Calculated properties

Q: What does r2SCAN meta-GGA give for Ba2In2Sn (C2/m)?
A: The atomic volume is 37.9 Å³ per atom.

Task: estimate the r²SCAN+SOC result for tetragonal MnPt$_{2}$ (I4$_{1}$/amd).
Answer: magneto-crystalline anisotropy energy density K$_{MCA}$ -2.08 MJ/m³ and E$_{MAE}$ -0.58 meV per magnetic atom